[DD-r²SCANH with spin-orbit coupling] ZnH(OH) (P21): difference between the lowest direct and fundamental band gaps (E_dir − Eg) in DD-r2SCANH = 0.00 eV
[DD-r²SCANH with spin-orbit coupling] AsPSe3 (P21/c): difference between the lowest direct and fundamental band gaps (E_dir − Eg) in DD-r2SCANH = 0.16 eV